{"formula": "InAs", "sg": "F-43m", "case": "90° Shockley partial, Burgers vector 1/6⟨112⟩, line along ⟨110⟩, glide plane (111), core structure: glide set, with the double-period reconstruction, dipole array with cores 21 Å apart", "xc": "HSE06 on r²SCAN geometries", "remark": "not checked against measurements", "line energy (core, elastic and stacking fault parts, mean of the As and In cores) [eV/Å]": 0.446}